First-principles data

[r2SCAN+rVV10] Bi2Li2O2SSe [P4mm] (remark: without LO-TO splitting): highest phonon wavenumber at q = 0 (without LO–TO splitting) = 496 cm⁻¹
[B3LYP] wolframite-type GaTaO4 [P2/c], -1.2% biaxial strain in the (001) plane (remark: without LO-TO splitting): highest phonon wavenumber at q = 0 (without LO–TO splitting) = 848 cm⁻¹
[rVV10] Mo2SnS6 [P-3m1]: lowest zone-center optical phonon frequency (negative if imaginary) = 26.74 cm⁻¹
[r2SCAN] normal spinel Al2MgO4: a = 8.078 Å, ρ = 3.585 g/cm^3, mean nearest-neighbor separation = 1.919 Å, smallest first-neighbour distance of aluminum = 1.916 Å, maximum distance from Al to its first-shell neighbors = 1.916 Å [measured: a = 8.083 Å (face-centred cubic), density 3.6 g/cm³]